Computed values

r2SCAN+rVV10 with HSE06 band edges run on AlP (110)/BaSrTi₂O₆ (100) [perovskite (110)] heterojunction finished: VBO (AlP − BaSrTi₂O₆) = 2.81 eV, CBO (AlP − BaSrTi₂O₆) = 1.77 eV
r2SCAN+rVV10 with HSE06 band edges run on I-4 ZnGa2Te4(100) on Fm-3m GeTe(100) finished: VBO (ZnGa₂Te₄ − GeTe) = -0.430 eV, CBO (ZnGa₂Te₄ − GeTe) = 0.828 eV
r2SCAN+rVV10 with HSE06 band edges run on P-3m1 SrMg2As2(0001) on R-3m B(10-11) finished: VBO (SrMg₂As₂ − B) = -0.470 eV, CBO (SrMg₂As₂ − B) = -0.665 eV
r2SCAN+rVV10 with HSE06 band edges run on cubic LaAlO₃ (110)/Si (110) heterojunction finished: VBO (LaAlO₃ − Si) = -4.34 eV, CBO (LaAlO₃ − Si) = -0.587 eV; vs measured: the interface of LaAlO3 with Si: conduction band offset 2.4 eV (LaAlO3's edge is the higher); the interface of Si with LaAlO3: valence band offset 3.1 eV (Si's edge is the higher, film)
r2SCAN+rVV10 with HSE06 band edges run on InGaO₃ (101̄2)/AgGaSe₂ (110) heterojunction, fit 2 finished: VBO (InGaO₃ − AgGaSe₂) = -2.54 eV, CBO (InGaO₃ − AgGaSe₂) = -0.627 eV
r2SCAN+rVV10 with HSE06 band edges run on La₂Zr₂O₇ (110)/YNiSb (110) heterojunction finished: VBO (La₂Zr₂O₇ − YNiSb) = -3.89 eV, CBO (La₂Zr₂O₇ − YNiSb) = 1.25 eV
r2SCAN+rVV10 with HSE06 band edges run on F-43m CdTe(110) on R-3c Al2O3(01-12) finished: VBO (CdTe − Al₂O₃) = 3.09 eV, CBO (CdTe − Al₂O₃) = -3.81 eV
r2SCAN+rVV10 with HSE06 band edges run on cubic ZnS (100)/SiO₂ (001) (P4₁2₁2) heterojunction finished: VBO (ZnS − SiO₂) = 1.92 eV, CBO (ZnS − SiO₂) = -2.24 eV; vs measured: the interface of SiO2 with ZnS: valence band offset 2.8 eV (ZnS's edge is the higher, (111) face)
r2SCAN+rVV10 with HSE06 band edges run on Bi₂Al₄O₉ (010)/monoclinic Ga₂O₃ (100) heterojunction finished: VBO (Bi₂Al₄O₉ − Ga₂O₃) = 0.775 eV, CBO (Bi₂Al₄O₉ − Ga₂O₃) = 0.466 eV
r2SCAN+rVV10 with HSE06 band edges run on TlErS₂ (0001)/GaAs (111)B heterojunction (remark: 4f levels left out) finished: VBO (TlErS₂ − GaAs) = -1.53 eV, CBO (TlErS₂ − GaAs) = -1.02 eV
r2SCAN+rVV10 with HSE06 band edges run on InGaO₃ (0001)/MgF₂ (101) heterojunction finished: VBO (InGaO₃ − MgF₂) = 2.46 eV, CBO (InGaO₃ − MgF₂) = -3.87 eV
r2SCAN+rVV10 with HSE06 band edges run on LiRhO₂ (101̄4)/monoclinic Ga₂O₃ (100) heterojunction finished: VBO (LiRhO₂ − Ga₂O₃) = 2.29 eV, CBO (LiRhO₂ − Ga₂O₃) = 1.51 eV
r2SCAN+rVV10 with HSE06 band edges run on Ba₂BiSbO₆ (112̄0)/BaSnO₃ (110) heterojunction finished: VBO (Ba₂BiSbO₆ − BaSnO₃) = 1.70 eV, CBO (Ba₂BiSbO₆ − BaSnO₃) = 1.82 eV
r2SCAN+rVV10 with HSE06 band edges run on LaOF (100)/AlGaAs₂ (100) [zincblende (110)] heterojunction, fit 4 finished: VBO (LaOF − AlGaAs₂) = -2.62 eV, CBO (LaOF − AlGaAs₂) = 2.03 eV
r2SCAN+rVV10 with HSE06 band edges run on SrMg₂N₂ (0001)/CsHgF₃ (100) heterojunction finished: VBO (SrMg₂N₂ − CsHgF₃) = 1.52 eV, CBO (SrMg₂N₂ − CsHgF₃) = 2.13 eV
r2SCAN+rVV10 with HSE06 band edges run on YAlO₃ (001)/trigonal SiO₂ (101̄0) heterojunction finished: VBO (YAlO₃ − SiO₂) = 1.54 eV, CBO (YAlO₃ − SiO₂) = 1.03 eV